{"compound": "Ni₂Cu₃", "space_group": "Immm", "system": "+2% equibiaxial strain in (100), other strain components zero", "method": "r2SCAN", "magnetic moment [μB/atom]": 0.19}